Simulation summary

amorphous SiO2 with a surface OH density of 4.1 nm⁻², band of the O-H stretch of hydrogen-bonded OH bonded to Si (2 modes per cell) at the reacting site after the step O-H* + Si(nPr)(OMe)3 → O-Si(nPr)(OMe)2* + MeOH, supercell cross-section 1.5 nm²
functional: PBEsol
remark: not checked against measurements; one small patch, and a learned potential made the glass; the product may have lower forms; rough, from few k-points
IR band intensity per simulation cell (sum over both field directions parallel to the surface): 2300 km/mol

otherwise H-covered Si(001)-2×1, band of the antisymmetric deformation of GeH3 bonded to Ge (4 modes per cell) at the reacting site after the step Ge2H6(g) → GeH3* + GeH3* (at neighbouring atoms of two dimers in one row (bare Ge and bare Ge)), 2.4 nm² cell
functional: PBEsol
remark: not checked against measurements; the product may have lower forms
IR band intensity per simulation cell (electric field along the surface normal): 3.9 km/mol